LaNaK₂F₆ (I4/m), -0.75% isotropic strain within the (001) plane by DFT (r2SCAN) -> volume 17.3 Å³ per atom
TiB2 (R-3m) by PBEsol+DMFT -> largest lasting moment of a d shell in the paramagnet 0.071 μB, largest instantaneous moment of a d shell 1.539 μB, mass enhancement of the quasiparticles 1.082
Ru₂Ge₃ (C2/c) by PET-OMat-S (machine-learned potential) -> bulk modulus 123 GPa
V₂CdSe₄ (C2/m), same cell size and shape as MgV₂Se₄ by PBEsol+DMFT -> theoretical band gap 0.00 eV
Co₂Nb₂SiGe (P4̄m2) by MACE-MPA-0 (machine-learned potential) -> lowest optical phonon at the zone centre (negative if imaginary) 139.6 cm⁻¹
SnHg3Se4 (I4/mmm) by HLE17 -> density of states within about 0.2 eV of the Fermi level 0.246 states/eV per atom
AlGa₄B₃As₈ (Pmm2) by PET-OMat-S (machine-learned potential) -> volume 19.8 Å³ per atom
V₂Hf₃C₄N (R3m) by hybrid DFT (HSE06) -> theoretical band gap 0.00 eV